Calculated properties

Within DFT (r2SCAN), YScZr2As4 (P2/m) is found to have an average Bader volume of Y of 14.8 Å³, an average Bader volume of Sc of 11.5 Å³, an average Bader volume of Zr of 14.6 Å³ and an average Bader volume of As of 28.8 Å³.
Within DFT (r2SCAN), Ti3NbB4 (Amm2) is found to have a ρ × λ (worst axis) of 18.6 ×10⁻¹⁶ Ω m².
Within DFT (r2SCAN), ScMg2Bi (P4/mmm) is found to have a Re εr at 633 nm wavelength of 0.25 and an ε2 at 633 nm of 16.
YMgZn17 (R3m) was studied in DFT (r2SCAN), where its ΔEf equals -0.15 eV per atom.
NaMgP (P4/nmm) was studied in r2SCAN + SOC, where its spin splitting ΔEVB equals 0.00 meV, its valence-band spin-splitting coefficient α equals 0.00 eV Å, its spin-orbit-induced spin splitting in the conduction band equals 0.00 meV and its conduction-band spin-splitting coefficient α equals 0.00 eV Å.
Within r2SCAN+rVV10 shifted to the HSE06 gap, C6H15NO4 (C2) is found to have a principal index of refraction at λ = 589 nm with vibration direction 28° from c of 1.53, a refractive index n at 35° from [100] (λ = 589 nm) of 1.57 and a nb(589 nm) of 1.58.
CHKN4O (P21/c) was studied in r2SCAN+rVV10, where its principal EFG component Vzz at the O site equals 13.1 ×10²¹ V/m², its asymmetry parameter η of the O EFG tensor equals 0.74, its absolute value of the nuclear quadrupole coupling constant of oxygen equals 8.10 MHz, its highest-frequency O NQR line equals 2.24 MHz, its principal EFG component Vzz at the H site equals 2.11 ×10²¹ V/m² and its asymmetry parameter η of the H EFG tensor equals 0.26.
Na2MnPa2Se6 (C2/m) was studied in r2SCAN+rVV10, where its principal EFG component Vzz at the Na site equals -0.166 ×10²¹ V/m², its asymmetry parameter η of the Na EFG tensor equals 0.21, its absolute value of the nuclear quadrupole coupling constant of sodium equals 0.418 MHz, its highest-frequency Na NQR line equals 0.210 MHz, its principal EFG component Vzz at the Mn site equals -1.95 ×10²¹ V/m² and its asymmetry parameter η of the Mn EFG tensor equals 0.37.
Within DFT (r2SCAN), Sr2BiSbO6 (P21/c) is found to have a per-atom electron population of the occupied Bi(6s) states of 1.8, a normalized first moment of the occupied Bi 6s projected density of states about the VBM of -8.23 eV, a per-atom electron population of the occupied Bi(6p) states of 1.3, a normalized first moment of the occupied Bi 6p projected density of states about the VBM of -4.35 eV, a per-atom electron population of the occupied Sb(5s) states of 0.7 and a normalized first moment of the occupied Sb 5s projected density of states about the VBM of -8.26 eV.
Cu2MgBr4 (I-42m) was studied in hybrid DFT (HSE06), where its calculated minimum direct band gap equals 3.18 eV and its calculated Eg (with SOC) equals 3.17 eV.
CsCeF6 (P42/m) was studied in DFT (r2SCAN), where its valence band effective density of states Nv at room temperature equals 5e+20 cm^-3, its valence-band separation Ev1 − Ev2 within the VBM spin channel equals 0.00 eV and its energy spacing ΔE between the α- and β-spin valence-band tops equals 0.02 eV.
Within r2SCAN+U, aeschynite-type YCrWO6 is found to have a DOS effective mass md* of the conduction band of 2.2 m_0, a 300 K effective density of conduction-band states NC of 8e+19 cm^-3, a gap to the next-higher conduction band in the same spin channel of 0.02 eV, a hole effective mass of 11 m_0, a density-of-states mass md* for holes of 11 m_0 and a valence band effective density of states Nv at room temperature of 8.6e+20 cm^-3.
Ti3Au4Sn4 (I-42m) was studied in DFT (r2SCAN), where its minimum titanium–gold bond distance d_min equals 2.63 Å and its minimum gold–tin bond distance d_min equals 2.69 Å.
Cs2MnZr3O8 (R3m) was studied in r2SCAN+U, where its ΔEf equals -3.06 eV per atom.
Within DFT (r2SCAN), NiRh2Se4 (C2/m) is found to have a Ni 3d PDOS at EF (states/eV/Ni atom) of 0.47, a Rh 4d PDOS at EF (states/eV/Rh atom) of 0.29 and a Se 4p PDOS at EF (states/eV/Se atom) of 0.26.
MnRhTaO6 (P42nm) was studied in r2SCAN+U shifted to the HSE06 gap, where its long-wavelength limit of the optical refractive index n∞ equals 2.65, its high-frequency relative permittivity equals 7.04, its RI at 589 nm equals 2.93, its zero-frequency electronic birefringence Δn(0) equals 0.109, its Δn(589 nm) equals 0.100 and its optical absorption edge at 1 μm⁻¹ (direct transitions only) equals 2.43 eV.
Mo2C (Pbcn) was studied in DFT (r2SCAN), where its interband imaginary permittivity ε″ at 0.5 eV equals 84, its interband imaginary permittivity ε″ at 0.75 eV equals 66, its interband imaginary permittivity ε″ at 1 eV equals 59, its interband imaginary permittivity ε″ at 1.25 eV equals 42, its interband imaginary permittivity ε″ at 1.5 eV equals 27 and its interband imaginary permittivity ε″ at 2 eV equals 25.
Within r2SCAN+U, Rb2KCrF6 (I4/m) is found to have an average QTAIM charge of Rb of 0.91 e, an average QTAIM charge of K of 0.89 e, an average QTAIM charge of Cr of 2.04 e and an average QTAIM charge of F of -0.79 e.
Li6FeBr6Cl2 (I4/mmm) was studied in r2SCAN+U, where its hole effective mass along the c axis equals 32 m_0.
Within r2SCAN shifted to the HSE06 gap, MgZnO2 (I-42d) is found to have a long-wavelength limit of the optical refractive index n∞ of 1.78, a high-frequency relative permittivity of 3.15, a RI at 589 nm of 1.81, a zero-frequency electronic birefringence Δn(0) of 0.003, a Δn(589 nm) of 0.004 and a Vd of 27.
Li2Ce2O2TeSe (P4mm) was studied in r2SCAN shifted to the HSE06 gap, where its long-wavelength limit of the optical refractive index n∞ equals 2.18, its high-frequency relative permittivity equals 4.76, its RI at 589 nm equals 2.26, its zero-frequency electronic birefringence Δn(0) equals 0.057, its Δn(589 nm) equals 0.061 and its optical absorption edge at 1 μm⁻¹ (direct transitions only) equals 2.84 eV.
Within DFT (r2SCAN), Ce2UOs3 (R-3m) is found to have an unscreened Drude plasma frequency ħω_p of 3.19 eV, a smallest eigenvalue of the unscreened plasma frequency tensor of 2.56 eV, a lowest plasmon energy of 14.90 eV, a solar absorptance of an opaque sample of 40 %, a VLT (10 nm film) of 14 % and a hyperbolic bandwidth of 0.00 eV.
Within r2SCAN+rVV10, C18H13BrO2S (P21) is found to have a mh* along a of 4.9 m_0.
SrFe2PN (Cmcm) was studied in DFT (r2SCAN) (remark: metallic, and in good metals electrons carry most of the heat), where its B/G equals 1.33, its P-wave velocity VP equals 6.21 km s⁻¹, its speed of sound (transverse waves) equals 3.81 km s⁻¹, its mean sound velocity vm equals 4.20 km s⁻¹, its Debye characteristic temperature equals 513 K and its minimum lattice thermal conductivity equals 1.3 W m-1 K-1.